Computed values

At the SevenNet-l3i5+D3(BJ) (machine-learned potential) level, Cd3ZnSe2Te2 in P3m1, trigonal shows an enthalpy of formation of -0.45 eV/atom. At the rev-vdW-DF2 level, SrSnCO in P3m1 shows an enthalpy of formation of -0.84 eV/atom.